Sr3Tm2Si5 [P21/m] by r2SCAN (remark: 4f moments left out; the magnetic order is undecided) → net magnetic moment μ 0.03 Bohr magnetons per atom
PbCuO₂ [Imma] by r2SCAN+U → net magnetic moment μ 0.00 Bohr magnetons per atom
AgHg2InTe4 [I-42m] by r2SCAN+rVV10 → net magnetic moment μ 0.00 Bohr magnetons per atom
YMnCo4 [F-43m] by revTPSS → net magnetic moment μ 1.59 Bohr magnetons per atom
TiNbNi₂ [Pm] by r2SCAN → net magnetic moment μ 0.00 Bohr magnetons per atom
YSc₄N₅ [P1̄] by r2SCAN → net magnetic moment μ 0.00 Bohr magnetons per atom
Co₂NbSi [P2₁/m] by r2SCAN (remark: the magnetic order is undecided) → net magnetic moment μ 0.51 Bohr magnetons per atom
Sc2Ta2N [P4/nmm] by r2SCAN → net magnetic moment μ 0.01 Bohr magnetons per atom
Ti2Ru2Si [R3m] by r2SCAN → net magnetic moment μ 0.20 Bohr magnetons per atom
AlV₂O₄ [P2₁2₁2₁] by r2SCAN+U → net magnetic moment μ 0.00 Bohr magnetons per atom
Mo₂Mn₃Si [P6₃/mmc] by r2SCAN → net magnetic moment μ 0.00 Bohr magnetons per atom
NbCrGe [P4/nmm] by r2SCAN → net magnetic moment μ 0.00 Bohr magnetons per atom